Calculated properties

reaction N2H4* → 2 NH2* on Ru(0001) precovered with 1.3 (EtCp) per nm², 1.59 nm² surface supercell by r2SCAN+rVV10//rev-vdW-DF2 (remark: not checked against measurements) → reaction energy (each species adsorbed separately) -1.72 eV
CH<sub>3</sub>CH(CH<sub>3</sub>)NH<sub>2</sub>(a) → CH<sub>3</sub>CH(CH<sub>3</sub>)NH(a) + H(a) on the Si-terminated (111) face of CoSi<sub>2</sub> by r2SCAN+rVV10//rev-vdW-DF2 (remark: not checked against measurements) → reaction energy (each species adsorbed separately) -0.44 eV
reaction MoCp(CO)2(NO)* → MoCp(CO)(NO)* + CO* on Mo(110) by RPBE//rev-vdW-DF2 (remark: this method puts whole depositions too far uphill) → reaction energy (each species adsorbed separately) -0.17 eV
reaction IrO(EtCp)* → IrO* + (EtCp)* on Ir(211) by RPBE//rev-vdW-DF2 (remark: this method puts whole depositions too far uphill) → reaction energy (each species adsorbed separately) -1.23 eV
amorphous SiO<sub>2</sub> with a methylated surface, used as a model of SiOCH, having 2.8 Si-CH<sub>3</sub> and 1.4 OH per square nanometer, reaction [C4H6O2]H* + RuO4 → [C4H6O2]ORuO2(OH)* at a full inhibitor layer of butanoic acid (bound by nPrCOOH + OH* → C4H7O2* + H2O; 0.7 per nm²), 1.45 nm² surface unit cell by HSE06-D3(BJ)//r2SCAN+rVV10 (remark: not checked against measurements; one patch of a glass that a learned potential made; the slab may have a lower form) → reaction energy (from the separated reactants to the adsorbed products) -1.80 eV
reaction Si2H6* → 2 SiH3* on Si-terminated MnP-type RhSi(011) (axes b < a < c) by RPBE//rev-vdW-DF2 (remark: not checked against measurements) → reaction energy (each species adsorbed separately) -1.38 eV
reaction Mo((CH3)3CN)2N* → Mo((CH3)3CN)N* + (CH3)3CN* on Mo/N-terminated β-Mo2N(001) by r2SCAN+rVV10//rev-vdW-DF2 (remark: this method puts whole depositions too far uphill; the program warned about an electronic state) → reaction energy (each species adsorbed separately) 0.36 eV
elementary step *ZnCl + *H → *Zn + *HCl over Ni(111) by r2SCAN+rVV10//rev-vdW-DF2 (remark: this method puts whole depositions too far uphill) → reaction energy (each species adsorbed separately) 1.71 eV
surface reaction BHN(C(CH<sub>3</sub>)(NCH(CH<sub>3</sub>)<sub>2</sub>))(CH(CH<sub>3</sub>)<sub>2</sub>)(ads) → iPr-amd(ads) + BH(ads) on Co(0001), iPr-amd: N,N'-diisopropylacetamidinate by optB88-vdW//rev-vdW-DF2 (remark: not checked against measurements) → reaction energy (each species adsorbed separately) 0.66 eV
bare Cu(111), reaction Ru(dmbd)(CO)3 → Ru(dmbd)(CO)2* + CO* (Ru(dmbd)(CO)3 = tricarbonyl(2,3-dimethylbutadiene)ruthenium) at a full inhibitor layer of ethanol (bound by EtOH → C2H5O* + ½ H2; 4.7 per nm²), less one molecule per cell,, 1.48 nm² cell by optB88-vdW//r2SCAN+rVV10 (remark: not checked against measurements; the inhibitors move aside, over an unknown barrier) → reaction energy (from the separated reactants to the adsorbed products) 0.15 eV